Crystal & System & Theory & Remark & ¹⁷O A_iso [MHz] & Uniaxial hyperfine constant b of the oxygen-17 nucleus (A∥ = a + 2b) [MHz] & CQ(¹⁷O) [MHz] & Electric field gradient asymmetry parameter & N↑ − N↓ in the atom's Voronoi cell [electrons] & Spin-up minus spin-down s occupation in the atom's PAW sphere [electrons] \\
\hline
theta-Al2O3 & O monovacancy next to an O monovacancy, charge +1, spin 1/2, on the O site with 3 Al at a mean 1.83 Å and the O site with 3 Al at a mean 1.79 Å, about C1 symmetry, nucleus: O with 3 Al at 1.76 to 1.84 Å, 3.47 Å from the atom with the most spin & HSE & this charge is never the stable one & -15.7 & -2.54 & 4.24 & 0.33 & 0.024 & 0.002 \\